Calculated properties

1. K3NaVBr6 [#166]: r2SCAN+U heat of formation -1.7 eV atom⁻¹
2. Lu4Fe3O12 [P1]: r2SCAN+U heat of formation -2.7 eV atom⁻¹
3. Ca2AlSbO6 [#225]: PBE heat of formation -2.4 eV atom⁻¹
4. Mg2ZrCl2F6 [#12]: r2SCAN heat of formation -3.4 eV atom⁻¹
5. TlCuF3 [Pm-3m]: r2SCAN heat of formation -1.9 eV atom⁻¹
6. Cs2Sn2Te3 [#199]: r2SCAN heat of formation -0.7 eV atom⁻¹
7. Ba4Lu2Ti2O11 [#42]: HSE06 heat of formation -3.2 eV atom⁻¹
8. KLi4Br5 [#82]: r2SCAN+rVV10 heat of formation -1.7 eV atom⁻¹